First-principles data

Task: estimate the PET-OMat-S (machine-learned potential) result for LaSrNO in R3m (remark: without LO-TO splitting).
Answer: highest phonon wavenumber at q = 0 (without LO–TO splitting) 451 cm^-1

Q: What does r2SCAN give for L12 MnNi3 in Pm-3m (at the lattice parameters of Ni3Pd) (remark: without LO-TO splitting)?
A: The highest phonon wavenumber at q = 0 (without LO–TO splitting) is 269 cm^-1.

Q: What does r2SCAN give for the lanthanum scandium sulfide LaSc3S4 in Pm-3m (+1.5% biaxial strain parallel to (001), zero out-of-plane strain) (remark: without LO-TO splitting)?
A: The highest phonon wavenumber at q = 0 (without LO–TO splitting) is 376 cm^-1.

Q: What does SevenNet-l3i5 (machine-learned potential) give for the yttrium zirconium oxide Y3ZrO in Pm-3m (remark: without LO-TO splitting)?
A: The highest phonon wavenumber at q = 0 (without LO–TO splitting) is 274 cm^-1.

Task: estimate the HSE06+D3(BJ) result for ThSe2Cl2 in C2/m ((001) in-plane biaxial strain of +3%) (remark: without LO-TO splitting).
Answer: highest phonon wavenumber at q = 0 (without LO–TO splitting) 302 cm^-1

Task: estimate the PBEsol result for the chromium zinc boride Cr2ZnB in P63/mmc (remark: without LO-TO splitting).
Answer: highest phonon wavenumber at q = 0 (without LO–TO splitting) 766 cm^-1

Q: What does PBEsol give for the strontium lanthanum oxide Sr3La4O9 in R32 (at the lattice parameters of Ba3La4O9) (remark: without LO-TO splitting)?
A: The highest phonon wavenumber at q = 0 (without LO–TO splitting) is 553 cm^-1.

Task: estimate the PBEsol result for MoHfCN in P31m (remark: without LO-TO splitting).
Answer: highest phonon wavenumber at q = 0 (without LO–TO splitting) 807 cm^-1